DFT-PBEsol gives Y2Al3Si2 in C2/m a density of states within about 0.2 eV of the Fermi level of 0.297 states/eV per atom.